DFT results

[revPBE] Cu2Sb-type Mn2Sb: spin moment of Mn = 3.56 μB [experiment: ordered moment 2.13 μB (Cu2Sb type, for Mn, Mn I site)]